DFT results

[derived from HSE06 and from an estimate of the branch point (r²SCAN)] orthorhombic CdIn3GeN5 (space group C2221): shifted branch point energy EBP above the conduction band edge = 0.78 eV
[HSE06 with r²SCAN's spin-orbit shift] GeI2 on MoO3 (remark: unreliable, as it has next to no gap): calculated band gap of MoO3 = 3.04 eV, calculated band gap of GeI2 = 2.66 eV
[r²SCAN+rVV10] CaO(100) with a SrTiO3(100) overlayer: W_sep = 1.04 J m⁻², closest atomic contact across the interface = 1.96 angstrom, interface dipole potential = 2.17 eV
[r²SCAN+rVV10] P6/mmm ScB2(10-11) on F-43m BN(110) (remark: this method failed a lab check: work of separation): W_sep = 1.51 J m⁻²
[r²SCAN+rVV10 with HSE06 band edges] F-43m ZnTe(111)B on R-3m Sb2Te3(0001): Ev(ZnTe) - Ev(Sb2Te3) = 0.445 eV, Ec(ZnTe) - Ec(Sb2Te3) = 2.27 eV
[r²SCAN+rVV10 with HSE06 band edges] Fm-3m Li2S(111) on P21/c LaVO4(010): Ev(Li2S) - Ev(LaVO4) = 2.85 eV, Ec(Li2S) - Ec(LaVO4) = 2.06 eV
[HSE06 + spin-orbit coupling] InGaAs (In content 31.25%)/InAlAs (In content 31.25%) interface, (001) orientation, at the in-plane lattice constant of In0.25Ga0.75As: Ec(In0.3125Al0.6875As) - Ec(In0.3125Ga0.6875As) = 0.745 eV, Ev(In0.3125Ga0.6875As) - Ev(In0.3125Al0.6875As) = 0.348 eV, calculated band gap of In0.3125Ga0.6875As = 0.809 eV, calculated band gap of In0.3125Al0.6875As = 1.90 eV
[r²SCAN+rVV10] AlInP2(001) [zincblende (100)] with a LiF(100) overlayer: W_sep = 0.399 J m⁻², closest atomic contact across the interface = 2.38 angstrom, interface dipole potential = -1.09 eV
[r²SCAN+rVV10 with HSE06 band edges] I41/a CaMoO4(101) on C2/m In2Ge2O7(010): Ev(CaMoO4) - Ev(In2Ge2O7) = 0.179 eV, Ec(CaMoO4) - Ec(In2Ge2O7) = 1.12 eV
[HSE06 + spin-orbit coupling] In0.875Ga0.125As/In0.25Al0.75As0.625Sb0.375 on In0.625Al0.375As(001): Ec(In0.25Al0.75As0.625Sb0.375) - Ec(In0.875Ga0.125As) = 1.12 eV, Ev(In0.875Ga0.125As) - Ev(In0.25Al0.75As0.625Sb0.375) = 0.0111 eV, calculated band gap of In0.875Ga0.125As = 0.362 eV, calculated band gap of In0.25Al0.75As0.625Sb0.375 = 1.49 eV
[r²SCAN+rVV10 with HSE06 band edges] TaC(100) contact to MoSSe monolayer (S side down) (remark: this method failed a lab check: a barrier's change between two contacts, against spectra): Ec − EF at the interface = 0.170 eV, EF − Ev at the interface = 1.78 eV
[HSE06 + spin-orbit coupling] InGaAs (In content 37.5%)/In0.3125Al0.6875As0.875P0.125 interface, (001) orientation, at the in-plane lattice constant of In0.3125Al0.6875As0.875P0.125: Ec(In0.3125Al0.6875As0.875P0.125) - Ec(In0.375Ga0.625As) = 0.736 eV, Ev(In0.375Ga0.625As) - Ev(In0.3125Al0.6875As0.875P0.125) = 0.439 eV, calculated band gap of In0.375Ga0.625As = 0.765 eV, calculated band gap of In0.3125Al0.6875As0.875P0.125 = 1.94 eV